Calculated properties

DFT (r2SCAN) run on Sc5AsSe5 [#12] finished: calculated band gap = 0.00 eV
DFT (r2SCAN) run on Sc2Pd3Ag3 intermetallic [#194] finished: B_0 = 129 GPa
DFT (r2SCAN) run on Ta2NiGe (tantalum nickel germanide) [#11] finished: ΔH_f = -0.35 eV/atom
r²SCAN+rVV10 run on Ca3BO3As [#194], (11-24) slab finished: semilocal ionization energy = 2.96 eV, semilocal electron affinity χ = E_vac − E_C = 0.10 eV
DFT (r2SCAN) run on Y3Fe2Ga3O12 [Ia-3d] finished: net magnetic moment μ = 0.00 μB/atom
DFT (r2SCAN) run on LaIrO3 (lanthanum iridium oxide) [#62], Mg at an interstitial site (remark: with the framework broken) finished: interstitial magnesium binding energy = -0.77 eV
hybrid DFT (HSE06) run on In2CuS3I [#8] finished: cell volume per atom = 26.4 Å^3/atom
DFT (r2SCAN) run on NdPdZn intermetallic [#189] (remark: 4f moments left out) finished: net magnetic moment μ = 0.00 μB/atom
r²SCAN+U run on TiNi4GeO8 [#216] finished: ΔH_f = -1.85 eV/atom
DFT (r2SCAN) run on Y3AsTe2 [I4/mmm] finished: Wulff-averaged surface energy = 0.38 J m-2, Wulff area fraction of the main facet family = 51 %, Wulff shape flatness = 1.93, equilibrium crystal shape (ECS) elongation = 1, sphericity (Wulff construction) = 0.77, formation energy of a 5 nm nanoparticle = -1.553 eV/atom
r²SCAN+D4 run on VSCl [#59], (001) slab finished: ionisation energy = 6.33 eV
DFT (r2SCAN) run on ZnSc2Se4 [Fd-3m], (100) surface (remark: may be polar) finished: surface energy γ = 0.64 J m-2